First-principles data

Compound & Case & Method & Ce effective coordination number & Mean bond length at Ce sites [Å] & Hf effective coordination number & Mean bond length at Hf sites [Å] & O effective coordination number & Mean bond length at O sites [Å] \\
\hline
antipolar orthorhombic Pbca HfO₂ with a cerium cation fraction of 6.25% & epitaxially strained to the (111) plane of the polar phase at +3% biaxial strain, in its own lowest-energy orientation, single Hf₃₀Ce₂O₆₄ SQS & r2SCAN+rVV10 & 6.8 & 2.291 & 6.8 & 2.156 & 3.4 & 2.161 \\